First-principles data

- monoclinic Pt2Cu [C2/m], Zn incorporated on the Cu sublattice (next to 2 Cu and 10 Pt), 25% Zn doping: r²SCAN lattice parameter a 9.391 Å, b lattice parameter 5.472 Å, cell parameter along the c axis 6.700 Å, average distance from the dopant site to its 12 nearest neighbors 2.736 Å, per-atom volume change ΔV/V_0 0.941 %
- hexagonal Sc10In3Te3 [P-62m]: mBEEF density of states N(E) averaged over approximately E_F ± 0.4 eV 0.777 states/eV per atom
- LiFeTi2O6 [R3], neutral O vacancy (site 1 of 2), 40-atom cell: r²SCAN+rVV10 (remark: not the ground state) net magnetic moment of the simulation cell (spin only) 18 μ_B, largest local magnetic moment (spin contribution) 3.979 μ_B
- rhombohedral Ni2CuAl2 [R3m], (11-20) surface, 6.7 Å thick layer: HSE03 electron work function 4.39 eV
- trigonal YInSn [P3m1], (11-20) surface, 4.6 Å thick layer: GGA-PBEsol theoretical E_gap 0.00 eV
- hexagonal Ti2RuAl3 [P6_3/mmc], (10-10) surface, 4.4 Å thick layer: HISS+SOC electron work function 3.69 eV
- tetragonal Ba2CuZnO4 [P4/mmm], neutral H at an interstitial site, cell size N_atoms = 32: PBEsol+DMFT largest paramagnetic-state d-shell local moment at long times 0.366 μ_B, largest unscreened (instantaneous) d-shell local moment 0.866 μ_B
- tetragonal Mg4Au5Cu [P4/mmm], Mn incorporated on the Mg sublattice (14-fold site), 25% Mn doping: LAK density of states N(E) averaged over approximately E_F ± 0.4 eV 0.283 states/eV per atom, DOS spin polarization near E_F -6.86 %, net magnetic moment of the simulation cell (spin only) 4.286 μ_B, largest local magnetic moment (spin contribution) 4.176 μ_B
- tetragonal Hf2WGa2 [P4/mbm], (100) surface, 6.9 Å thick layer: SevenNet-l3i5 (machine-learned potential) E_surf 1.69 J/m²
- CaPt7Sb2P2 [I4/mmm], In substituting for Sb, 1 in 4: PET-OMat-S (machine-learned potential) substitutional energy 0.18 eV
- trigonal RaFeTeO6 [P312], neutral O monovacancy, 27-atom supercell, referenced to the pure elements: SOGGA11 (remark: doubtful: it includes the strain energy of another functional's geometry) formation energy E_f 2.44 eV
- orthorhombic CaMgSb2 [Pmmn]: GGA-PBEsol lattice parameter a 4.363 Å, b lattice parameter 4.383 Å, cell parameter along the c axis 11.15 Å
- cubic Rh3Ga [Pm-3m], (111) surface, 13.1 Å thick layer: GGA-PBEsol density of states N(E) averaged over approximately E_F ± 0.2 eV 1.300 states/eV per atom
- Nb6VPt [I4/mmm], (100) surface, 4.6 Å film: GGA-PBEsol electron work function 4.38 eV
- triclinic Pd13Ni2 [P-1]: HISS density of states N(E) averaged over approximately E_F ± 0.4 eV 0.407 states/eV per atom, DOS spin polarization near E_F -58.83 %, largest local magnetic moment (spin contribution) 1.597 μ_B
- tetragonal BaCuAlSi2 [I-4m2], (100) surface, 6.5 Å thick layer: optB86b-vdW electron work function 3.75 eV
- monoclinic SrTcO3 [C2/m], (100) surface, 18.2 Å thick layer: SOGGA E_vac − E_VBM 3.33 eV
- orthorhombic InGaNSb [Pmn2_1], (100) surface, 5.7 Å thick layer: HSE06 E_vac − E_VBM 5.37 eV
- Mo2GaC, (10-10) film, about 8 Å thick: GGA-PBEsol theoretical E_gap 0.00 eV
- monoclinic ordered Sn0.5Ge0.25Si0.25 [Pm]: r²SCAN+D3(BJ) density of states N(E) averaged over approximately E_F ± 0.4 eV 0.061 states/eV per atom
- tetragonal Au4Zn3In [P4/mmm], neutral Zn monovacancy (site 2 of 3), 32-atom supercell, referenced to the pure elements: GGA-PBEsol formation energy E_f 0.54 eV
- monoclinic Y6SiAs2Se3 [C2/m], neutral Se antisite on the As site, 36-atom supercell, referenced to the pure elements: GGA-PBEsol formation energy E_f -0.57 eV
- tetragonal RhCo [I4_1/amd]: PET-OMat-S (machine-learned potential) cell volume per atom 12.3 Å³/atom
- monoclinic Sr2ZnPAs [P2_1/m], (100) surface, 7.0 Å thick layer: HISS theoretical direct band gap 1.331 eV
- cubic MnRh2Ga [Fm-3m], (110) surface, 6.3 Å thick layer: HISS electron work function 4.61 eV
- trigonal MgAu2ZnAl [P3m1]: LDA (remark: doubtful: it includes the strain energy of another functional's geometry) E_f -0.38 eV per atom
- trigonal PbGeTeO6 [P312], (11-20) surface, 5.1 Å thick layer: GGA-PBEsol E_vac − E_VBM 6.65 eV
- tetragonal Sr2ZnO2I2 [I4/mmm], 2D form, 2 ML: HISS+SOC electron band mass 0.40 mₑ
- tetragonal VPd3Cu2 [P4/mmm]: r²SCAN+SOC density of states N(E) averaged over approximately E_F ± 0.2 eV 0.759 states/eV per atom
- MgSnGe2O6 [C2/c], (001) surface, 5.4 Å film: r²SCAN E_surf 0.62 J/m²
- normal spinel MgAl2O4, Ti incorporated on the Mg sublattice, 1 in every 8 substituted: GGA-PBEsol net magnetic moment of the simulation cell (spin only) 1.926 μ_B, largest local magnetic moment (spin contribution) 1.323 μ_B
- triclinic Zr2Sn3S5Se5 [P1], Cl incorporated on the S sublattice (site 1 of 5), 1 in every 10 substituted: rVV10 substitutional energy -1.19 eV